{"compound": "Ba3CaSn2", "space_group": "Ibam", "method": "r²SCAN", "number of electrons in occupied 5p states per Ba atom": 6.0, "occupied Ba 5p band center relative to the valence band maximum [eV]": -14.32, "number of electrons in occupied 5s states per Sn atom": 1.7, "occupied Sn 5s band center relative to the valence band maximum [eV]": -6.44, "number of electrons in occupied 5p states per Sn atom": 4.4, "occupied Sn 5p band center relative to the valence band maximum [eV]": -1.02}
{"compound": "Cu2Sc5Sb", "space_group": "#140", "method": "r²SCAN", "optical dielectric constant (real part, 633 nm)": -2.6, "optical dielectric constant (imaginary part, 633 nm)": 11}
{"compound": "WHf2CaO8", "space_group": "#65", "method": "r2SCAN shifted to the HSE06 gap", "refractive index at 589 nm for light polarized along a": 2.21, "index of refraction along b at a wavelength of 589 nm": 2.14, "c-axis refractive index at 589 nm": 2.23}
{"compound": "LaIrIn2", "space_group": "Cmcm", "method": "r²SCAN", "remark": "metallic, and in good metals electrons carry most of the heat", "Pugh's ductility index (B/G)": 3.31, "longitudinal sound velocity [km s⁻¹]": 3.56, "transverse acoustic velocity [km s⁻¹]": 1.65, "mean sound velocity vm [km s⁻¹]": 1.86, "Debye temperature [K]": 194, "κ_min [W/mK]": 0.47}
{"compound": "Ba2GdCmO6", "space_group": "Fm-3m", "method": "r²SCAN", "average Bader charge of Ba [e]": 1.60, "average Bader charge of Gd [e]": 2.11, "Bader partial charge averaged over Cm sites [e]": 2.32, "average Bader charge of O [e]": -1.27}
{"compound": "CuCo6Sc12", "space_group": "#204", "method": "r²SCAN", "average volume per atom [A^3/atom]": 18.6}
{"compound": "La8Sb4AsSe3", "space_group": "#166", "method": "r2SCAN+rVV10", "product of resistivity and electron mean free path along the least favourable axis [×10⁻¹⁶ Ω m²]": 25.5}
{"compound": "Sn3Ir2RhMg3", "space_group": "#189", "method": "r²SCAN", "product of resistivity and electron mean free path along the least favourable axis [×10⁻¹⁶ Ω m²]": 16.5}